Simulation summary

Task: estimate the RPBE result for LiPb3 (I4/mmm) (remark: +0.22 eV on another face).
Answer: E_ads(H) from RPBE 0.55 eV

Q: What does RPBE give for the (130) surface of LaHf4N6 (Cmcm)?
A: The E_ads(H) from RPBE is -0.296 eV.

Q: What does RPBE give for the (210) facet of ZrCuGe (zirconium copper germanide) (Pnma, orthorhombic)?
A: The E_ads(H) from RPBE is -0.427 eV, the *CO adsorption energy ΔE from RPBE is -0.99 eV and the RPBE adsorption energy of H relative to that of CO is 0.56 eV.

Q: What does RPBE give for the (100) surface of BiPtTe (P213)?
A: The E_ads(H) from RPBE is -0.15 eV, the *OH adsorption energy ΔE from RPBE is 0.75 eV and the RPBE adsorption energy of H relative to that of OH is -0.90 eV.

Task: estimate the RPBE result for Zr5N2 (C2/c).
Answer: E_ads(H) from RPBE -1.065 eV

Task: estimate the RPBE result for the (001) facet of NaZnAs (sodium zinc arsenide) (P4/nmm, tetragonal).
Answer: E_ads(H) from RPBE 1.48 eV

Task: estimate the RPBE result for the (113) surface of Sr4PdBi8 (Pmm2).
Answer: E_ads(H) from RPBE 0.25 eV

Task: estimate the RPBE result for the Hf6CO2 (0001) surface (P-31m, trigonal).
Answer: E_ads(H) from RPBE -0.79 eV

Q: What does RPBE give for the intermetallic VCo2Ni (111) surface (P4/mmm, tetragonal)?
A: The E_ads(H) from RPBE is -0.58 eV.

Task: estimate the RPBE result for the (0001) facet of ZrGa2Al2C4 (zirconium gallium aluminum carbide) (P-3m1, trigonal).
Answer: E_ads(H) from RPBE -0.15 eV

Task: estimate the RPBE result for the ordered Ta0.5Nb0.5S2 (001) surface (Pm, monoclinic).
Answer: E_ads(H) from RPBE 0.08 eV

Task: estimate the RPBE result for the intermetallic CeFe4Al8 (100) surface (I4/mmm, tetragonal).
Answer: E_ads(H) from RPBE -0.559 eV

Q: What does RPBE give for the intermetallic LaPb2Bi2 (0001) surface (R-3m, rhombohedral)?
A: The E_ads(H) from RPBE is 0.48 eV.

Q: What does RPBE give for the ordered Mg0.75Zn0.25Te (102) surface (I-42m, tetragonal)?
A: The E_ads(H) from RPBE is 1.56 eV.

Task: estimate the RPBE result for the intermetallic PdTl (11-20) surface (P6_3/mmc, hexagonal) (remark: relaxed again to a volume 8% larger than its try's).
Answer: E_ads(H) from RPBE -0.23 eV, *OH adsorption energy ΔE from RPBE 0.27 eV and RPBE adsorption energy of H relative to that of OH -0.50 eV

Task: estimate the RPBE result for the (100) facet of Hg2BeTe3 (mercury beryllium telluride) (Cmc2_1, orthorhombic).
Answer: E_ads(H) from RPBE 1.22 eV